Computed values

crystal	space group	functional	result
RbTl2GaF6	P21/c	r2SCAN meta-GGA	nearest neighbours (Ga–F) 1.90 Å; nearest neighbours (Tl–F) 2.69 Å; nearest neighbours (Rb–F) 2.73 Å
SnMg₂Sc	P4/mmm, #123	r2SCAN meta-GGA	nearest neighbours (Mg–Mg) 3.08 Å; nearest neighbours (Sc–Sn) 3.08 Å
InNb₂B	R-3m, #166	r2SCAN meta-GGA	nearest neighbours (Nb–B) 2.24 Å; nearest neighbours (Nb–In) 3.06 Å
Nb6VW2	C2/m	r2SCAN meta-GGA	nearest neighbours (V–W) 2.71 Å; nearest neighbours (Nb–Nb) 2.72 Å; nearest neighbours (Nb–W) 2.76 Å
Zn₂Ir₂B	P4/mbm, #127	r2SCAN meta-GGA	nearest neighbours (Ir–B) 2.12 Å; nearest neighbours (Zn–Zn) 2.48 Å
AgYO₂	Pnma, #62	r2SCAN meta-GGA	nearest neighbours (Ag–O) 2.09 Å; nearest neighbours (Y–O) 2.27 Å
Li2MgW2O8	P-1	r2SCAN meta-GGA	nearest neighbours (W–O) 1.76 Å; nearest neighbours (Li–O) 1.98 Å; nearest neighbours (Mg–O) 2.05 Å
RuZr₃	Immm, #71	r2SCAN meta-GGA	nearest neighbours (Zr–Ru) 2.74 Å
ZnAu₈Ag₂	C2/m, #12	r2SCAN meta-GGA	nearest neighbours (Au–Zn) 2.81 Å; nearest neighbours (Au–Au) 2.84 Å; nearest neighbours (Ag–Au) 2.88 Å
YbICl₂	C2/m, #12	r2SCAN+rVV10	nearest neighbours (Yb–Cl) 2.59 Å; nearest neighbours (Yb–I) 3.04 Å
GaMnCrW	F-43m, #216	r2SCAN meta-GGA	nearest neighbours (Cr–Ga) 2.57 Å; nearest neighbours (W–Cr) 2.57 Å; nearest neighbours (W–Mn) 2.57 Å
HgK₂S₂	Pbcm, #57	r2SCAN+rVV10	nearest neighbours (Hg–S) 2.33 Å; nearest neighbours (K–S) 3.07 Å
V₆O₅F₁₉	P1, #1	r2SCAN+U+rVV10	nearest neighbours (V–O) 1.60 Å; nearest neighbours (V–F) 1.73 Å
Sc₆AsSe₂S₃	C2/m, #12	r2SCAN meta-GGA	nearest neighbours (Sc–S) 2.57 Å; nearest neighbours (Sc–As) 2.68 Å; nearest neighbours (Sc–Se) 2.77 Å
PbSrSiS₄	P2₁/m, #11	r2SCAN+rVV10	nearest neighbours (Si–S) 2.10 Å; nearest neighbours (Sr–S) 2.93 Å; nearest neighbours (Pb–S) 2.94 Å
CoNb4Te4	Pbam	r2SCAN+rVV10	nearest neighbours (Co–Co) 2.41 Å; nearest neighbours (Co–Nb) 2.60 Å; nearest neighbours (Nb–Te) 2.82 Å
Au₂PdSr₆	Pnnm, #58	r2SCAN meta-GGA	nearest neighbours (Sr–Pd) 3.03 Å; nearest neighbours (Sr–Au) 3.12 Å
Ag6InGa5	C2/m	r2SCAN meta-GGA	nearest neighbours (Ag–Ga) 2.69 Å; nearest neighbours (Ag–In) 2.83 Å
AuGaTe2	I-42d	r2SCAN+rVV10	nearest neighbours (Ga–Te) 2.64 Å; nearest neighbours (Au–Te) 2.71 Å
Ba3Ag3Sn	C2/m	r2SCAN meta-GGA	nearest neighbours (Ag–Sn) 2.82 Å; nearest neighbours (Ag–Ag) 2.83 Å; nearest neighbours (Ba–Ag) 3.48 Å
Ac₃N₂Cl₃	Cmcm, #63	r2SCAN+rVV10	nearest neighbours (Ac–N) 2.43 Å; nearest neighbours (Ac–Cl) 2.95 Å
GaAgSc	P6₃/mmc, #194	r2SCAN meta-GGA	nearest neighbours (Ag–Ga) 2.58 Å; nearest neighbours (Sc–Ag) 3.03 Å
U₃PaCs₄S₁₂	Im-3m, #229	r2SCAN+rVV10	nearest neighbours (U–S) 2.61 Å; nearest neighbours (Pa–S) 2.63 Å; nearest neighbours (Cs–S) 3.70 Å
Sc4AuSbO	Cmcm	r2SCAN meta-GGA	nearest neighbours (Sc–O) 2.13 Å; nearest neighbours (Sc–Au) 2.73 Å; nearest neighbours (Sc–Sb) 2.92 Å
BiSF	P6₃mc, #186	r2SCAN meta-GGA	nearest neighbours (Bi–F) 2.46 Å; nearest neighbours (Bi–S) 2.75 Å
Pt₃Ni₄Fe	C2/m, #12	r2SCAN meta-GGA	nearest neighbours (Fe–Ni) 2.52 Å; nearest neighbours (Ni–Pt) 2.58 Å
PdCa₂SrBa	P4/mmm, #123	r2SCAN meta-GGA	nearest neighbours (Ca–Pd) 2.93 Å; nearest neighbours (Sr–Pd) 3.03 Å; nearest neighbours (Ba–Sr) 4.14 Å
Sc4CS3	Cmmm	r2SCAN meta-GGA	nearest neighbours (Sc–C) 2.31 Å; nearest neighbours (Sc–S) 2.56 Å
Mn₉W₂Hf	R-3m, #166	r2SCAN meta-GGA	nearest neighbours (Mn–Mn) 2.37 Å; nearest neighbours (W–Mn) 2.79 Å; nearest neighbours (Hf–Mn) 2.83 Å
Zn₂Cu₉Y₃	Immm, #71	r2SCAN meta-GGA	nearest neighbours (Cu–Cu) 2.43 Å; nearest neighbours (Cu–Zn) 2.47 Å; nearest neighbours (Y–Cu) 2.89 Å
Rb3Tl2US6	C2/m	r2SCAN+rVV10	nearest neighbours (U–S) 2.59 Å; nearest neighbours (Tl–S) 2.99 Å; nearest neighbours (Rb–S) 3.23 Å
La₆Sb₅P	C2/m, #12	r2SCAN+rVV10	nearest neighbours (La–P) 3.11 Å; nearest neighbours (La–Sb) 3.22 Å